First-principles data

titanium incorporated at one Al lattice site 2.9 Å beneath the NiAl(100) surface (Al-terminated); rev-vdW-DF2; Ti height above the topmost atoms of the clean surface: -2.82 angstrom; Ti displacement from the ideal lattice site: 0.03 angstrom; shortest Ti–Ni distance: 2.51 angstrom; shortest Ti–Al distance: 2.89 angstrom; atoms-in-molecules (AIM) charge of titanium: 1.24 e; max. host atom displacement: 0.07 angstrom